At the LAK on r²SCAN geometries level, an O atom (bonded to 1 In and 2 Ga; 3.46 Å from the defect) at interstitial H (charge +1; as a hydroxyl; nearest metals Ga at 2.5 Å, Zn at 2.7 Å, In at 2.9 Å, Ga at 3.0 Å and In at 3.0 Å) in InGaZnO4 (amorphous, low density, 5.24 g/cm³) (remark: such values missed their lab check; a learned potential made the glass) shows a ¹⁷O quadrupolar coupling constant C_Q of 5.17 MHz. According to r²SCAN with semicore states, an O atom (bonded to 1 In and 2 Ga at 1.84 to 2.06 Å) in amorphous In-Ga-Zn oxide (In:Ga:Zn = 3:1:1) (defect-free, quenched sample 4) (remark: such values missed their lab check; a learned potential made the glass) has a ¹⁷O quadrupolar coupling constant C_Q of 6.07 MHz.